Simulation summary

C2H8N4O3 (P21/c, monoclinic), external pressure of 0.5 GPa / TASK (remark: doubtful) / hole conductivity effective mass (directional harmonic mean): 4.839 m_e
Hf2SnSrO6 (P4/mmm, tetragonal) / rev-vdW-DF2 (remark: doubtful) / hole conductivity effective mass (directional harmonic mean): 1.503 m_e
Rb2TeCl4Br2 (I4/mmm, tetragonal) / DFT (PBEsol) / hole conductivity effective mass (directional harmonic mean): 1.266 m_e
HgNaSe (C2/m, monoclinic) / WC / hole conductivity effective mass (directional harmonic mean): 0.469 m_e
HfPbS3 (R3c, rhombohedral), under biaxial strain of -0.8% in the (0001) plane / DFT (LDA) / hole conductivity effective mass (directional harmonic mean): 0.587 m_e
MgB4 (Pnma), +2.4% biaxial strain in the (100) plane, other dimensions held / DFT (PBEsol) / hole conductivity effective mass (directional harmonic mean): 0.319 m_e / strain energy: 13.01 meV per atom / mean in-plane normal stress in the tension-positive convention: 9.545 GPa
K2MgGeS4 (I-42m) / DFT (PBEsol) (remark: doubtful) / hole conductivity effective mass (directional harmonic mean): 1.017 m_e
Cd2BaRb2S4 (C2/m, monoclinic), in the unit cell of Cs2BaCd2S4 / hybrid DFT (HSE06) (remark: doubtful) / hole conductivity effective mass (directional harmonic mean): 1.297 m_e